Calculated properties

[r2SCAN+rVV10] Cs2(N3)I (P4/mbm), (101) surface: surface energy per unit area = 0.29 J m⁻²
[r2SCAN+rVV10] Sn7Ge24MoSbTe31 (R3m), (10-11) surface: surface energy per unit area = 0.38 J m⁻²
[r²SCAN] (112) Cu₂CdGe₄S₁₀ surface (I4̄2d, no. 122): surface energy per unit area = 0.52 J m⁻²
[r²SCAN] (100) Nb₃Ir surface (P4/mmm, no. 123): surface energy per unit area = 2.28 J m⁻²